{"formula": "cubic Mo", "sg": "No. 229", "case": "free-standing (110) slab, 1.12 nm thick,, 5-atomic-layer slab, ordered H adsorption on the top side at a coverage of 7.1 × 10¹⁴ atoms/cm², conduction along [1-1-1] at 300 K", "xc": "PBEsol on rescaled r²SCAN geometries", "remark": "not checked against measurements", "width-normalized ballistic conductance at ΔE_F = -0.2 eV [G₀/nm]": 16.3, "width-normalized ballistic conductance at ΔE_F = -0.1 eV [G₀/nm]": 16.7, "width-normalized ballistic conductance at ΔE_F = +0.1 eV [G₀/nm]": 19.4, "width-normalized ballistic conductance at ΔE_F = +0.2 eV [G₀/nm]": 20.8}
{"formula": "cubic NiSi2", "sg": "No. 225", "case": "free-standing (111) slab, 0.93 nm thick,, [1-21] transport at 300 K, 9 atomic layers, two Si-terminated surfaces with an as-cut outer Si–Ni interlayer distance of 0.78 Å", "xc": "RPBE on rescaled r²SCAN geometries", "remark": "not checked against measurements", "ballistic conductance per unit width G/W [G₀/nm]": 7.38, "ballistic electrical conductance divided by cross-section area [×10¹⁵ S/m²]": 0.603, "specific ballistic conductance (G/A) divided by its bulk value": 0.972, "conductivity ratio σ/σ_bulk assuming equal, constant relaxation times": 0.907}
{"formula": "CoSi", "sg": "P213", "case": "free-standing 1.24 nm thick (110) film, 24 atomic layers, both faces Si-terminated and cut 0.58 Å above the next Co/Si layer, 300 K, current along [001]", "xc": "r2SCAN", "remark": "not checked against measurements; magnetic here, unlike the bulk, perhaps spuriously; functionals differ widely on its moments", "ballistic conductance per unit width G/W [G₀/nm]": 2.50, "ballistic electrical conductance divided by cross-section area [×10¹⁵ S/m²]": 0.156, "specific ballistic conductance (G/A) divided by its bulk value": 2.38, "conductivity ratio σ/σ_bulk assuming equal, constant relaxation times": 2.80, "majority-spin fraction of the ballistic conductance [%]": 58}
{"formula": "Ag", "sg": "Fm-3m", "case": "free-standing 4.98 nm thick (111) film, 21 atomic layers, 300 K, current along [1-21]", "xc": "PBEsol on rescaled r²SCAN geometries", "remark": "not checked against measurements", "ballistic conductance per unit width G/W [G₀/nm]": 53.9, "ballistic electrical conductance divided by cross-section area [×10¹⁵ S/m²]": 0.849, "specific ballistic conductance (G/A) divided by its bulk value": 0.959, "conductivity ratio σ/σ_bulk assuming equal, constant relaxation times": 0.937}
{"formula": "cubic Rh", "sg": "No. 225", "case": "free-standing (110) slab, 1.75 nm thick,, 13 monolayers, 300 K, transport along [1-10]", "xc": "RPBE on rescaled r²SCAN geometries", "remark": "not checked against measurements; functionals differ widely on its moments", "ballistic conductance per unit width G/W [G₀/nm]": 36.8, "ballistic electrical conductance divided by cross-section area [×10¹⁵ S/m²]": 1.61, "specific ballistic conductance (G/A) divided by its bulk value": 0.712, "conductivity ratio σ/σ_bulk assuming equal, constant relaxation times": 0.554}
{"formula": "CoAl", "sg": "Pm-3m", "case": "free-standing 0.4 nm thick (110) film, 2 atomic layers, 300 K, current along [001]", "xc": "r²SCAN on rescaled PBEsol geometries", "remark": "not checked against measurements; functionals differ widely on its moments", "ballistic conductance per unit width G/W [G₀/nm]": 7.89, "ballistic electrical conductance divided by cross-section area [×10¹⁵ S/m²]": 1.53, "specific ballistic conductance (G/A) divided by its bulk value": 3.68, "conductivity ratio σ/σ_bulk assuming equal, constant relaxation times": 4.85, "majority-spin fraction of the ballistic conductance [%]": 48}
{"formula": "tetragonal Al2Cu", "sg": "No. 140", "case": "free-standing (110) slab, 0.99 nm thick,, [001] transport at 300 K, 9-atomic-layer slab with two Al-terminated surfaces, each cleaved 1.35 Å above the underlying Al layer, top side carrying an ordered F adlayer of 4.9 × 10¹⁴ atoms/cm²", "xc": "r2SCAN", "remark": "not checked against measurements", "width-normalized ballistic conductance at ΔE_F = -0.2 eV [G₀/nm]": 7.07, "width-normalized ballistic conductance at ΔE_F = -0.1 eV [G₀/nm]": 7.30, "width-normalized ballistic conductance at ΔE_F = +0.1 eV [G₀/nm]": 6.51, "width-normalized ballistic conductance at ΔE_F = +0.2 eV [G₀/nm]": 5.98}
{"formula": "cubic AlNi", "sg": "No. 221", "case": "free-standing (111) slab, 1.07 nm thick,, 13-atomic-layer slab, Al termination on both surfaces, ordered N overlayer adsorbed on the upper one at a coverage of 7.1 atoms/nm², 300 K, current ∥ [10-1]", "xc": "r2SCAN", "remark": "not checked against measurements", "ballistic conductance per unit width G/W [G₀/nm]": 7.15, "ballistic electrical conductance divided by cross-section area [×10¹⁵ S/m²]": 0.516, "specific ballistic conductance (G/A) divided by its bulk value": 0.502, "conductivity ratio σ/σ_bulk assuming equal, constant relaxation times": 0.294, "ballistic conductance normalised by that of the bare film for the same transport direction": 0.758}
{"formula": "Ir", "sg": "Fm-3m", "case": "free-standing 1.35 nm thick (100) film, 7 atomic layers, 300 K, current along [011]", "xc": "PBEsol on rescaled r²SCAN geometries", "remark": "not checked against measurements", "width-normalized ballistic conductance at ΔE_F = -0.2 eV [G₀/nm]": 31.3, "width-normalized ballistic conductance at ΔE_F = -0.1 eV [G₀/nm]": 30.4, "width-normalized ballistic conductance at ΔE_F = +0.1 eV [G₀/nm]": 29.9, "width-normalized ballistic conductance at ΔE_F = +0.2 eV [G₀/nm]": 30.7}
{"formula": "NbAs", "sg": "I41md", "case": "free-standing 0.59 nm thick (001) film, 4 atomic layers, unlike faces with the top one Nb-terminated, with 8.3 N atoms/nm² adsorbed in an ordered layer on the top face, 300 K, current along the less conductive in-plane <100> axis", "xc": "PBEsol + non-self-consistent spin-orbit coupling on rescaled r²SCAN geometries", "remark": "not checked against measurements", "width-normalized ballistic conductance at ΔE_F = -0.2 eV [G₀/nm]": 4.97, "width-normalized ballistic conductance at ΔE_F = -0.1 eV [G₀/nm]": 5.76, "width-normalized ballistic conductance at ΔE_F = +0.1 eV [G₀/nm]": 4.00, "width-normalized ballistic conductance at ΔE_F = +0.2 eV [G₀/nm]": 3.27}
{"formula": "CoSi2", "sg": "Fm-3m", "case": "free-standing 0.71 nm thick (100) film, 5 atomic layers, both faces Si-terminated, 300 K, current along [001]", "xc": "PBEsol on rescaled r²SCAN geometries", "remark": "not checked against measurements", "ballistic conductance per unit width G/W [G₀/nm]": 7.47, "ballistic electrical conductance divided by cross-section area [×10¹⁵ S/m²]": 0.817, "specific ballistic conductance (G/A) divided by its bulk value": 1.01, "conductivity ratio σ/σ_bulk assuming equal, constant relaxation times": 0.778}
{"formula": "MoP", "sg": "P-6m2", "case": "free-standing 0.8 nm thick (0001) film, 5 atomic layers, both faces Mo-terminated, 300 K, current along [11-20]", "xc": "PBEsol on rescaled r²SCAN geometries", "remark": "not checked against measurements; functionals differ widely on its moments", "ballistic conductance per unit width G/W [G₀/nm]": 10.6, "ballistic electrical conductance divided by cross-section area [×10¹⁵ S/m²]": 1.04, "specific ballistic conductance (G/A) divided by its bulk value": 1.65, "conductivity ratio σ/σ_bulk assuming equal, constant relaxation times": 0.868}